compound & symmetry & case & expt. & theory & result \\
\hline
TaMo₁₅ & Pm3̄m, #221 & - & - & PET-OMAD-S (machine-learned potential) & bulk modulus 254 GPa \\
ordered Zr₀.₅Ti₀.₅O₂ & P4̄2₁m, #113 & [001] axis strained uniaxially by +2% & Zr0.5Ti0.5O2 (Pbcn): refractive index = 2.2 (film, at 500 nm) & DFT (PBEsol) & mean electronic relative permittivity 6.462; long-wavelength refractive index (mean over directions) 2.542; birefringence (extraordinary less ordinary index) 0.137 \\
ZnMnO₃ & Cmcm, #63 & - & - & hybrid DFT (HSE06) & net magnetic moment 0.60 μB/atom \\
TaCu₄Al₃ & P4/mmm, #123 & - & - & hybrid DFT (HSE06) & lowest optical phonon at the zone centre (negative if imaginary) 84.81 cm⁻¹ \\
Ti₃Zn₅ & Pmmm, #47 & - & - & PET-OMat-S (machine-learned potential) & bulk modulus 102 GPa \\
Co₂Pt & C2/m, #12 & ferromagnetic & - & DFT (r2SCAN) & net magnetic moment 1.42 μB/atom \\
LaAlOSe₂ & P4/nmm, #129 & - & - & PBE0 & theoretical band gap 2.94 eV \\
Fe₆Cu₃PdNi₂ & P4/mmm, #123 & - & - & SevenNet-0 (machine-learned potential) & elastic constant C44 96.40 GPa; Poisson's ratio (Hill average) 0.360; longitudinal speed of sound in a polycrystal 5.455 km/s; transverse speed of sound in a polycrystal 2.554 km/s; elastic Debye temperature 374.4 K \\